DFT results

compound  symmetry  case  theory  remark  result
CuCeOS  P4/nmm  S_i^{×}, supercell size: 32 atoms  rev-vdW-DF2+SOC  -  mean density of states in a window of roughly ±0.4 eV centred on EF 1.426 states/eV per atom; total magnetization of the cell 5.373 μB; maximum spin magnetic moment on a single atom 0.688 μB; largest orbital moment magnitude on any atom 0.813 μB
MoW2N3  P-6m2  S_N (next to 6 W), 1 out of 12  AM05  doubtful: it includes the strain energy of another functional's geometry  substitution energy E_sub 2.5 eV
VMoS3Se  Pmm2  Cu_i^{×}, 24-site supercell, all Δμ = 0 relative to the elemental phases  HSE06+D3(BJ)  doubtful: it includes the strain energy of another functional's geometry  ΔEf -0.9 eV
stannite SnHgCu2Se4  I-42m  Pd_Sn, 1 out of 5  r²SCAN+rVV10  -  substitution energy E_sub 1.3 eV